Computed values

compound & space group & functional & computed onset above band gap [eV] & onset of direct absorption at 10 per μm [eV] & direct absorption at 589 nm [per μm] & efficiency of an ideal solar cell 0.5 μm thick by direct absorption [%] \\
\hline
SrBi$_{4}$S$_{7}$ & No. 8 & r2SCAN shifted to the HSE06 gap + spin-orbit coupling & 0.28 & 2.00 & 12 & 23.1 \\
Ba8AgAs5 & I-4 & r2SCAN+rVV10 shifted to the HSE06 gap & 0.02 & 1.55 & 39 & 31.2 \\